DFT results

crystal & system & theory & isotropic part of the nitrogen-14 hyperfine tensor [MHz] & dipolar hyperfine coupling T of ¹⁴N (A∥ = A$_{iso}$ + 2T) [MHz] & quadrupolar coupling constant C$_Q$ for nitrogen-14 [MHz] & nuclear quadrupole coupling asymmetry η & integrated spin magnetization in the atom's Voronoi volume [electrons] & site-projected net spin of s character (PAW sphere) [electrons] \\
\hline
2H-aluminum nitride & nearest-neighbor N$_\text{i}$–N$_\text{i}$ pair, charge -1, spin 1/2, about C1 symmetry, nucleus: N with 1 N at 1.33 Å and 3 Al at 1.90 to 2.04 Å, part of the defect and with the most spin & hybrid DFT (HSE06) & 16.5 & 28.3 & -5.30 & 0.42 & 0.476 & 0.012 \\